- amorphous SiO2 film surface with an areal OH density of 4.1/nm², reaction CF3COOH → O2CCF3* + H* (opening one of the surface's Si-O bonds), 1.45 nm² periodic slab model: rev-vdW-DF2//r²SCAN+rVV10 (remark: r2SCAN+rVV10 missed its lab check on barriers; a lower path may exist; one patch of a glass that a learned potential made; the slab has a lower form) reaction barrier from the adsorbed state 1.45 eV, transition-state energy referenced to the reactants at infinite separation 0.53 eV
- Si(100)-(2×1), with one H on each dimer atom, etch step (*Si)SiF3 + F(g) → *Si• + SiF4(g) (F• breaking the last Si-Si back bond; once the site has reacted with 2 HF), 1.18 nm² cell: r²SCAN+rVV10 (remark: this method missed its lab check on barriers; no saddle was found; semilocal DFT tends to lower or remove radicals' barriers) barrier height measured from the initial state of the reaction path 0.00 eV
- Si0.5Ge0.5(100)-(2×1) with its dimer atoms each bearing one F, etch step (*Si)GeF3 + *Si-F → *Si + *Si + GeF4(g) (GeF4 leaving, with a neighbour's F; once the site has reacted with 2 F2), starting geometry around one Ge atom: Ge-F bonds of 1.70, 1.74 and 1.75 Å, Ge-Si bond of 2.38 Å, in a cell of 1.22 nm²: r²SCAN+rVV10 (remark: this method missed its lab check on barriers; a higher saddle may lie on the way; a lower path may exist; one random arrangement of the alloy; other bonds change too; the saddle covers only a later part of the step) E_act 2.54 eV, effective activation energy Ea,eff (largest uphill climb from any state to a later one, desorption included) 2.63 eV